First-principles data

With rev-vdW-DF2//r²SCAN+rVV10, we obtain for the reaction [C6H5N]H* + Hf(NEtMe)4 → [C6H5N]Hf(NEtMe)3* + HNEtMe (Hf(NEtMe)4 = tetrakis(ethylmethylamido)hafnium) at a full inhibitor layer of aniline (bound by aniline + OH* → C6H6N* + H2O; 4.2 per nm²) on OH-terminated amorphous HfO2 (6.7 OH nm⁻²) (supercell area of 1.19 nm²) (remark: not checked against measurements; one patch of a glass that a learned potential made) a reaction energy (from the separated reactants to the adsorbed products) of 1.89 eV and a reaction energy (from the separated reactants to the separated products) of 1.28 eV.
Calculations on RuOF4* + Si* → RuOF3* + SiF* on Ru(0001) with r²SCAN+rVV10//rev-vdW-DF2 (remark: this method puts whole depositions too far uphill) yield a reaction energy (each species adsorbed separately) of -1.67 eV.
With r²SCAN+rVV10//rev-vdW-DF2, we obtain for MoOCl2* dissociation to MoCl2* + O* over the hexagonal MoSi2(10-11) surface with Si termination (remark: this method puts whole depositions too far uphill; a bond is so stretched that an adsorbate may be little more than its pieces) a reaction energy (each species adsorbed separately) of 0.01 eV.
With r²SCAN+rVV10//rev-vdW-DF2, we obtain for Mo(321): C2H2* → 2 CH* (remark: not checked against measurements) a reaction energy (each species adsorbed separately) of 0.17 eV.
Calculations on the loss of one H atom from adsorbed CH3CH2CH2CH2 to the Ir(111) surface, leaving CH3CH2CHCH2* and H* with r²SCAN+rVV10//rev-vdW-DF2 (remark: not checked against measurements) yield a reaction energy (each species adsorbed separately) of -0.30 eV.
With r²SCAN+rVV10//rev-vdW-DF2, we obtain for the decomposition of chemisorbed or physisorbed SiH3I to surface-bound SiH2I and H on Si/Ti-terminated Ti5Si3(0001) (remark: not checked against measurements; run without spin, with rev-vdW-DF2's change with spin added; the program warned about an electronic state; an adsorbate has partly split) a reaction energy (each species adsorbed separately) of -1.19 eV.
Calculations on the reaction of adsorbed Al(CH3)3F with adsorbed RhF5 to form adsorbed Al(CH3)2F and Rh(CH3)F5 on Rh(111) with rev-vdW-DF2 (remark: this method puts whole depositions too far uphill; a bond is so stretched that an adsorbate may be little more than its pieces; a pose with a barely broken bond is lower) yield a reaction energy (each species adsorbed separately) of -0.89 eV.
With HSE06-D3(BJ)//r²SCAN+rVV10, we obtain for the reaction NH2* + BuCCH → C6H9* + NH3 (BuCCH = 1-hexyne) on amorphous Si3N4 surface with 4.3 NH2 nm⁻² and 4.3 NH nm⁻² (supercell area of 1.16 nm²) (remark: not checked against measurements; its edge-sharing tetrahedra may be unusually reactive; one patch of a glass that a learned potential made; the slab has a lower form) a reaction energy (from the separated reactants to the adsorbed products) of -0.41 eV, a reaction energy (from the separated reactants to the separated products) of -0.06 eV and a desorption energy of the gaseous product of 0.35 eV.
Calculations on the reaction Ti(N(CH3)2)2Cl* → Ti(N(CH3)2)Cl* + N(CH3)2* on Si-terminated C49-TiSi2(021) (axes a < c < b) with optB88-vdW//rev-vdW-DF2 (remark: this method puts whole depositions too far uphill) yield a reaction energy (each species adsorbed separately) of -0.48 eV.
With RPBE//r²SCAN+rVV10, we obtain for the etch step (*Ge)2SiCl2 → the surface without it + SiCl2(g) (SiCl2 leaving; once the site has reacted with 1 Cl2; Ge in place of three of the site's Si neighbours) on (2×1) Si(100) with Cl on every dimer atom, one each (cell area 1.18 nm²) (remark: r2SCAN+rVV10 missed its lab check on desorption; includes the strain of a crowded layer) a reaction energy (to the separated products) of -0.67 eV and a desorption energy of the gaseous product of -0.24 eV.
With rev-vdW-DF2//r²SCAN+rVV10, we obtain for the reaction SiPh(OMe)3 → C9H13O3Si* + H* (by C-H scission; SiPh(OMe)3 = trimethoxy(phenyl)silane) on clean Cu(111) (supercell area of 1.48 nm²) (remark: not checked against measurements) a reaction energy (from the separated reactants to the adsorbed products) of -0.14 eV.
With rev-vdW-DF2//r²SCAN+rVV10, we obtain for the reaction O-H* + Mo(NMe2)4 → O-Mo(NMe2)3* + HNMe2 (Mo(NMe2)4 = tetrakis(dimethylamido)molybdenum) on OH-terminated amorphous TiO2 (4.1 OH nm⁻²) (supercell area of 1.46 nm²) (remark: not checked against measurements; one patch of a glass that a learned potential made) a reaction energy (from the separated reactants to the adsorbed products) of -2.43 eV, a reaction energy (from the separated reactants to the separated products) of -1.59 eV and a desorption energy of the gaseous product of 0.84 eV.
Calculations on the decomposition of chemisorbed or physisorbed Ti(NH2)Cl4 to surface-bound Ti(NH2)Cl3 and Cl on N/Ti-terminated TiN(100) with rev-vdW-DF2 (remark: this method puts whole depositions too far uphill) yield a reaction energy (each species adsorbed separately) of -0.72 eV.
With HSE06-D3(BJ)//r²SCAN+rVV10, we obtain for the reaction O-[C5H15N2Si]* + MoO2Cl2 → O-MoO2Cl* + [C5H15N2Si]Cl at a full inhibitor layer of tris(dimethylamino)(methyl)silane (bound by SiMe(NMe2)3 + H* → SiC5H15N2* + C2H7N; 1.8 per nm²), less one molecule per cell, on OH-terminated amorphous Al2O3 (7.2 OH nm⁻²) (supercell area of 1.11 nm²) (remark: not checked against measurements; one patch of a glass that a learned potential made; the slab has a lower form) a reaction energy (from the separated reactants to the adsorbed products) of -0.63 eV and a reaction energy (from the separated reactants to the separated products) of 0.24 eV.
Calculations on the reaction O-H* + MoO2Cl2 → O-MoO2Cl* + HCl at a full inhibitor layer of ethanol (bound by EtOH + OH* → C2H5O* + H2O; 4.5 per nm²), less one molecule per cell, on hydroxylated monoclinic ZrO2(-111) with 4.5 bridging OH nm⁻² (supercell area of 1.33 nm²) with optB88-vdW//r²SCAN+rVV10 (remark: not checked against measurements; the separated products may be too high) yield a reaction energy (from the separated reactants to the separated products) of -1.08 eV.
Calculations on the loss of one H atom from adsorbed CH3CH2OH to the Ni(111) surface, leaving CH3CH2O* and H* with optB88-vdW//rev-vdW-DF2 (remark: not checked against measurements) yield a reaction energy (each species adsorbed separately) of -0.61 eV.
Calculations on scission of surface-bound CH3OH into surface-bound CH3 and OH on the Al/Rh termination of RhAl(110) with RPBE//rev-vdW-DF2 (remark: not checked against measurements) yield a reaction energy (each species adsorbed separately) of -0.28 eV.
Calculations on the reaction HfCl4 → HfCl3* + Cl* at a full inhibitor layer of 3-hexyne (bound by hexyne → C6H9* + ½ H2; 3.4 per nm²) on clean W(110) (supercell area of 1.48 nm²) with r²SCAN+rVV10 (remark: not checked against measurements) yield a reaction energy (from the separated reactants to the adsorbed products) of 0.69 eV.
Calculations on the reaction O-H* + SiH2(NEt2)2 → O-SiH2(NEt2)* + HNEt2 (SiH2(NEt2)2 = bis(diethylamino)silane) at a full inhibitor layer of (dimethylamino)trimethylsilane (bound by SiMe3(NMe2) + H* → SiC3H9* + C2H7N; 0.7 per nm²) on SiOCH model surface of methylated a-SiO2 (2.8 Si-CH3/nm², 1.4 OH/nm²) (supercell area of 1.45 nm²) with HSE06-D3(BJ)//r²SCAN+rVV10 (remark: not checked against measurements; one patch of a glass that a learned potential made; the slab may have a lower form) yield a reaction energy (from the separated reactants to the separated products) of -0.43 eV.
Calculations on the reaction Si-O + NH3 → Si-NH2 + H-O of one molecule with one Si-O bond in amorphous phosphosilicate with a 1:8 phosphorus-to-silicon atom ratio (represented by Si32P4O74) (single typical site: bond length 1.6 Å, Si under attack with 4 O neighbors, departing O with 2 Si neighbors and a bond angle of 161°) with rev-vdW-DF2 on r²SCAN+rVV10 geometries (remark: the same calculation in r2SCAN+rVV10 missed its lab check on reaction energies; the glass is a bond-switching model; other bonds change too; the attacked bond doesn't fully break) yield a reaction energy (from the free gas and the empty glass, negative if favourable) of 0.67 eV.
Calculations on the reaction Al(CH3CH(CH2)CH3)* → Al* + CH3CH(CH2)CH3* on Al/Sc-terminated Al3Sc(111) precovered with 13.8 Al per nm² (A = 1.16 nm²) with r²SCAN+rVV10//rev-vdW-DF2 (remark: this method puts whole depositions too far uphill) yield a reaction energy (each species adsorbed separately) of 0.47 eV.
Calculations on CCC* → C2* + C* on Si-terminated IrSi(011) (b < a < c setting) with r²SCAN+rVV10//rev-vdW-DF2 (remark: not checked against measurements) yield a reaction energy (each species adsorbed separately) of 0.80 eV.
Calculations on the surface reaction AlH(CH3)2(ads) + CuI(ads) → AlH(CH3)2I(ads) + Cu(ads) on Al-terminated θ-CuAl2(001) with optB88-vdW//rev-vdW-DF2 (remark: this method puts whole depositions too far uphill; the surface itself rearranges) yield a reaction energy (each species adsorbed separately) of 0.16 eV.
Calculations on the reaction Si-H + H2O → Si-OH + H2 of one molecule with one Si-H bond in hydrogenated a-SiCN containing 21 atom % H (Si46N32C26H28 supercell) (at one 1.49 Å bond picked for a low transition state and for a low product, with the attacked Si bonded to 1 H and 3 N, and the leaving H to 1 Si) with PBE0-D3(BJ) on r²SCAN+rVV10 geometries (remark: the same calculation in r2SCAN+rVV10 missed its lab check on reaction energies; the glass is a bond-switching model; this glass's gap and easiest reactions may be those of defects) yield a reaction energy (from the free gas and the empty glass, with the by-product removed to the gas, negative if favourable) of -1.21 eV.
With rev-vdW-DF2//r²SCAN+rVV10, we obtain for the reaction O-H* + MoCl5 → O-MoCl4* + HCl on model native oxide of Cu: Cu2O(100), bridging OH coverage 5.6 per nm² (supercell area of 1.43 nm²) (remark: not checked against measurements) a reaction energy (from the separated reactants to the adsorbed products) of -2.02 eV, a reaction energy (from the separated reactants to the separated products) of -1.66 eV and a desorption energy of the gaseous product of 0.36 eV.
With rev-vdW-DF2 on r²SCAN+rVV10 geometries, we obtain for the reaction Se-Se + HF → Se-F + H-Se of one molecule with one Se-Se bond in a-GeSe2 (2 typical bonds, averaged) (remark: the same calculation in r2SCAN+rVV10 missed its lab check on reaction energies; a learned potential made the glass; many such bonds gave no path; at some sites the attacked bond doesn't fully break) a reaction energy (from the free gas and the empty glass, negative if favourable) of 1.23 eV.
With RPBE//rev-vdW-DF2, we obtain for the reaction Ta(N(CH3)2)2(NH3)* → Ta(N(CH3)2)(NH3)* + N(CH3)2* on N-terminated ε-TaN(10-11) (remark: this method puts whole depositions too far uphill) a reaction energy (each species adsorbed separately) of -0.60 eV.
Calculations on the reaction Cl* + H* → HCl(g) (recombinative desorption) at neighbouring atoms of two dimers in one row (Si-Cl and Si-H) on Si(001) 2×1 surface, H-terminated away from the reaction site, with one Sb atom immediately beneath the site (surface supercell of 2.36 nm²) with r²SCAN+rVV10 (remark: not checked against measurements; its electronic state is in doubt) yield a reaction energy (to the separated products) of 2.09 eV and a desorption energy of the gaseous product of 0.12 eV.
Calculations on the reaction SiH2Cl* + H* → SiH2* + HCl(g) (elimination from an adsorbed fragment; the group's Cl leaves with the other site's H, and its Si atom bonds to that site) at two neighbouring top atoms (C-SiH2Cl and C-H) on (000-1) surface of 4H-SiC with H adsorbed on the remaining sites (simulation cell of area 0.98 nm²) with rev-vdW-DF2//r²SCAN+rVV10 (remark: not checked against measurements) yield a reaction energy (to the separated products) of 2.73 eV, a reaction energy (to the adsorbed products, before desorption) of 2.43 eV and a desorption energy of the gaseous product of 0.30 eV.
With r²SCAN+rVV10//rev-vdW-DF2, we obtain for amidinate ligand loss Al(Me-amd)(C2H5)* → Al(C2H5)* + Me-amd* on mixed Al/Co-terminated CoAl(110) (Me-amd: N,N'-dimethylacetamidinate) (remark: this method puts whole depositions too far uphill; the slab's lower magnetic state isn't used) a reaction energy (each species adsorbed separately) of -0.29 eV.
With RPBE//rev-vdW-DF2, we obtain for the reaction SiFI2* → SiI2* + F* on Si-terminated CoSi2(111) (remark: not checked against measurements) a reaction energy (each species adsorbed separately) of 0.13 eV.
Calculations on the reaction cyclo[CH(SiCl)CHCHCHCH]* → cyclo[CH(Si)CHCHCHCH]* + Cl* on Ni/Si-terminated NiSi(010) (axes b < a < c) with rev-vdW-DF2 (remark: not checked against measurements) yield a reaction energy (each species adsorbed separately) of 0.42 eV.